Simulation summary

* one Ir adatom on free-standing monolayer 1H-MoS2 with two S vacancies, one per face at the closest possible separation, under 6% biaxial tensile strain: rev-vdW-DF2 on r2SCAN+rVV10 geometries (remark: the same calculation in r2SCAN+rVV10 missed its lab check) E_ads at the most favorable site, referenced to the isolated atom, positive for binding 8.16 eV, relative energy of the permeation transition state (reference: isolated atom) -7.89 eV
* amorphous oxide with a metal composition of In:Ga:Zn = 1:2:1, In atom (bonded to 6 O; 3.40 Å from the defect) at an O vacancy holding two H (charge +2; as one H on metal and a hydroxyl; the missing O was bonded to 1 In, 2 Ga and 1 Zn; nearest metals Ga at 1.7 Å, Ga at 2.2 Å, In at 2.4 Å, Zn at 2.5 Å and Zn at 3.6 Å): r2SCAN (remark: not checked against measurements; a learned potential made the glass; without the cell's charged background, about 0.2 eV higher per unit of positive charge; with the core hole its sign may differ) initial-state In 1s core-level binding energy shift relative to the In average in the defect-free film 0.07 eV, initial-state ΔBE(In 1s) vs. the same atom without the defect 0.35 eV
* tetragonal (P42/nmc) HfO2 with Er on 6.25% of the cation sites and compensating vacancies on 1.56% of the O sites, stress-free, one quasi-random Hf30Er2O63 cell: LDA (remark: not checked against measurements) shortest cell edge in the pseudocubic setting 5.018 Å, second-longest pseudocubic lattice parameter 5.027 Å, longest pseudocubic axis 5.082 Å
* *CH2CHCCH2O → *CHCHCCH2O + *H over Ru(10-15): harmonic transition-state theory on rev-vdW-DF2 (remark: this method missed its lab check on barriers) log₁₀ of the forward rate constant k_f (s⁻¹) at 200 °C 11.7, log₁₀ of the forward rate constant k_f (s⁻¹) at 300 °C 11.9, log₁₀ of the forward rate constant k_f (s⁻¹) at 400 °C 12.1, lg(k_rev/s⁻¹) at 300 °C, site-normalised, unit coverages 7.5
* 180° DW on (21-30) in wurtzite-type SiC, an IDB* with a kink every 2½ cells, whose step moves those kinks: r2SCAN+rVV10 (remark: not checked against measurements; small changes of the gap are unreliable) calculated E_g (of a single domain, on the supercell's k-mesh) 2.7 eV, calculated E_g (with the walls, on the supercell's k-mesh) 2.7 eV, valence band maximum relative to that of a single domain 0.02 eV, ΔE_c relative to a single domain 0.08 eV
* amorphous TiO2 with 4.1 OH/nm², trimethoxy(propyl)silane adsorbed, 1.46 nm² cell: transition-state theory on ωB97M-V//r2SCAN+rVV10 (remark: not checked against measurements; one patch of a glass that a learned potential made) activation energy of non-dissociative desorption at 250 °C (Arrhenius) 1.32 eV, log10 of the molecular desorption rate constant in s⁻¹ at 150 °C 4.7, log10 of the molecular desorption rate constant in s⁻¹ at 250 °C 7.7, log10 of the molecular desorption rate constant in s⁻¹ at 350 °C 9.7, log10 of the molecular desorption rate constant in s⁻¹ at 450 °C 11.2
* fluorinated monoclinic HfO2(-111), with 18.3 F per nm², one impact of a neutral 15 eV Ar atom, incident along the normal, on a line that passes 1.14 Å from F 1.0 Å above the top and 1.30 Å from Hf 0.5 Å below the top, slab at 0 K: r2SCAN+rVV10 on r2SCAN geometries (remark: not checked against measurements; one trajectory, not a mean; too near zero to tell its sign) net impact-induced energy change after slab relaxation, counting departed species at rest and taking the unimpacted slab plus free projectile as zero 0.02 eV
* amorphous oxide with a metal composition of In:Ga:Zn = 1:1:2, O atom (bonded to 2 In, 1 Ga and 1 Zn; 2.70 Å from the defect) at an O vacancy (charge 0; the missing O was bonded to 2 In and 1 Ga; nearest metals In at 2.0 Å, In at 2.4 Å, Ga at 2.6 Å, Zn at 3.1 Å and In at 3.8 Å): HSE06 on r2SCAN geometries (remark: such values missed their lab check; a learned potential made the glass) ¹⁷O quadrupole coupling constant (C_Q) 2.43 MHz
* a-In2O3, In atom (neighbours O at 2.13, 2.15, 2.18, 2.18 and 2.36 Å; H at 1.94 Å; nearest metal In at 3.28 Å; 1.94 Å from the defect) at an O vacancy holding one H (charge +1; as H on metal; the missing O was bonded to 4 In; nearest metals In at 2.0 Å, In at 2.1 Å, In at 2.4 Å, In at 2.4 Å and In at 3.7 Å): HSE06 on r2SCAN geometries (remark: such values missed their lab check, which had only other elements; a learned potential made the glass) C_Q(¹¹⁵In) -130 MHz, EFG asymmetry parameter η 0.47
* amorphous InGaZnO4 cooled from the melt at 270 K/ps, Ga atom (neighbours O at 1.83, 1.85, 1.85 and 1.86 Å; nearest metal Zn at 3.13 Å; 3.06 Å from the defect) at interstitial H (charge 0; as H on metal; nearest metals Zn at 1.7 Å, In at 2.1 Å, Ga at 2.7 Å, Zn at 2.8 Å and Ga at 3.0 Å): LAK on r2SCAN geometries (remark: a learned potential made the glass; the structure isn't a minimum in HSE06; this form is never the stable one in HSE06) site-projected s spin magnetisation (PAW sphere) -0.002 electrons, p component of the local spin magnetization in the PAW sphere -0.003 electrons, atomic d spin population ρ_d within the PAW radius 0.001 electrons
* gaseous GaMe2Cl, name: chlorodimethylgallium: ωB97M-V without VV10//ωB97X-D3(BJ) electric dipole moment 2.90 D
* aqueous conversion of Ti(OH)4(H2O)2, H2PO2⁻ and H⁺ into Ti(H2PO2)(OH)3(H2O)2 plus H2O, ligand, in any protonation state: hypophosphite: PBE0-D3(BJ)/SMD//B3LYP-D4 with 12 explicit outer waters (remark: not checked against measurements, and ωB97M-V/SMD's mean absolute error on binding constants is 1.8 log units) log K at 25 °C 8.3
* Al substituting for Cu at the (211) twin boundary in θ-CuAl2, 2.71 solute atoms per nm²: PBEsol + Landauer transport (remark: the same calculation in r2SCAN missed its lab check on pure metals' clean boundaries; may include another fault beside the boundary; may not be converged) solute-induced increase in specific grain boundary resistance 0.056 fΩ m², areal resistance 0.923 fΩ m², R̄ 47.7 %, G/A (Landauer) 0.5166 ×10¹⁵ S/m²
* the gas-phase dissociation Mo(NtBu)(NH2)2 → Mo(NH2)2 + NtBu: PBE0-D3(BJ)//ωB97X-D3(BJ) (remark: not checked against measurements; a ground state's spin is unsure) dissociation energy at 0 K 4.20 eV
* bare W(110), reaction Mo(C6H6)2 → C12H11Mo* + H* (by C-H scission) at a full inhibitor layer of bis(dimethylamino)dimethylsilane (bound by SiMe2(NMe2)2 → SiC4H12N* + C2H6N*; 1.3 per nm²), 1.48 nm² cell: r2SCAN+rVV10 (remark: not checked against measurements; a structure isn't fully relaxed; the inhibitors move aside, over an unknown barrier) transition-state energy relative to the separated reactants 0.50 eV, ΔE_TS = E_TS(with inhibitor) − E_TS(without inhibitor), best site on each surface 4.34 eV, ΔE_rxn (separated reactants → adsorbed products) -0.15 eV
* the gas-phase ligand exchange TiCl4 + BH3 → TiHCl3 + BH2Cl: PW6B95-D3(BJ)//ωB97X-D3(BJ) (remark: not checked against measurements) enthalpy change of the reaction at 298 K 71.6 kJ mol⁻¹